Calculated properties

Within PBE force theorem, mean field, alpha-manganese bismuthide (transition: Curie) is found to have a mean-field Curie temperature by the force theorem of 684 K.
Within PBE force theorem, mean field, cubic FeCoP in F4̄3m (transition: Curie) is found to have a mean-field Curie temperature by the force theorem of 1051 K.
rhombohedral La₂Co₁₇ in R3̄m (transition: Curie) was studied in PBE force theorem, mean field, where its mean-field Curie temperature by the force theorem equals 1504 K.
Within PBE force theorem, mean field, tetragonal TiFe₃Co₄ in P4/mmm (transition: Curie) is found to have a mean-field Curie temperature by the force theorem of 1727 K.